Calculated properties

According to DFT-r2SCAN, orthorhombic Sr3Ge2Si2 (No. 71) has an elastic constant (C11) of 84.0 GPa, an elastic constant (C12) of 27.8 GPa, an elastic constant (C13) of 26.9 GPa, an elastic constant (C22) of 88.4 GPa, an elastic constant (C23) of 24.0 GPa and an elastic constant (C33) of 96.7 GPa.
At the DFT-r2SCAN level, monoclinic Ga3Rh2Ba2 (No. 12) shows a states at the Fermi level per eV per atom of its element (Ba 5d) of 0.42, a states at the Fermi level per eV per atom of its element (Rh 4d) of 0.40, a states at the Fermi level per eV per atom of its element (Ga 4s) of 0.036 and a states at the Fermi level per eV per atom of its element (Ga 4p) of 0.41.